DFT results

According to HSE06, the (V_{Si}–H_{i}) defect complex in zinc-blende SiC (3C host, spin-1 defect in charge state -1, symmetry close to C_3v) (remark: such values missed their lab check; not corrected for spin contamination) has a spin-spin contribution to the zero-field splitting D of 1909 MHz and an unsigned ZFS E value (electron spin dipolar term only) of 0.00 MHz. According to HSE06, the (O_{i}–O_{i}) defect complex in low quartz (SiO2) (0 charge state, S = 1, near-C1 symmetry) (remark: such values missed their lab check; not corrected for spin contamination; values under 150 MHz may be the supercell's) has a spin-spin contribution to the zero-field splitting D of 57814 MHz and an unsigned ZFS E value (electron spin dipolar term only) of 72 MHz. According to PBEsol on HSE06 geometries, the (B_{Ga}–N_{i}) defect complex in wurtzite GaN (+1 charge state, spin-1, near-Cs symmetry) (remark: such values missed their lab check; not corrected for spin contamination) has a spin-spin contribution to the zero-field splitting D of 13406 MHz and an unsigned ZFS E value (electron spin dipolar term only) of 183 MHz. According to r2SCAN on HSE06 geometries, C_{O} in rock-salt MgO (charge +2, spin 1, about C2v symmetry) (remark: such values missed their lab check; this charge is never the stable one; not corrected for spin contamination; values under 150 MHz may be the supercell's) has a spin-spin contribution to the zero-field splitting D of 23380 MHz and an unsigned ZFS E value (electron spin dipolar term only) of 43 MHz. At the r2SCAN on HSE06 geometries level, the (N_{C}–V_{C}) defect complex in diamond (C) (net charge -1, S = 1 spin state, roughly trigonal (C_3v)) (remark: such values missed their lab check; not corrected for spin contamination) shows a spin-spin contribution to the zero-field splitting D of 3289 MHz and an unsigned ZFS E value (electron spin dipolar term only) of 0.00 MHz. According to HSE06, N_{i} in Ga1 In1 O4 Zn1 in P2/m, no. 10 (Ga and Zn arranged in rows, +1 charge state, total spin 1, symmetry close to Cs) (remark: such values missed their lab check; this charge is never the stable one; not corrected for spin contamination; values under 150 MHz may be the supercell's) has a spin-spin contribution to the zero-field splitting D of 33737 MHz and an unsigned ZFS E value (electron spin dipolar term only) of 81 MHz. At the HSE06 level, the (Al_{Si}–V_{Si}) defect complex in diamond cubic Si (defect charge -1, electronic spin 1, close to trigonal D3d symmetry) (remark: such values missed their lab check; the ground state is unsure; not corrected for spin contamination) shows a spin-spin contribution to the zero-field splitting D of 231 MHz and an unsigned ZFS E value (electron spin dipolar term only) of 0.00 MHz. At the HSE06 level, a vacancy of Ge in rutile GeO2 in P42/mnm (charge 0, spin 1, about Cs symmetry) (remark: such values missed their lab check; a lower, rearranged state exists; the state is in doubt; the ground state is unsure; not corrected for spin contamination) shows a spin-spin contribution to the zero-field splitting D of 57506 MHz and an unsigned ZFS E value (electron spin dipolar term only) of 379 MHz. At the DD-PBE0 on HSE06 geometries level, Si_{N} in wurtzite AlN (+1 charge state, spin-1, near-Cs symmetry) (remark: such values missed their lab check; not corrected for spin contamination) shows a spin-spin contribution to the zero-field splitting D of 4487 MHz and an unsigned ZFS E value (electron spin dipolar term only) of 177 MHz.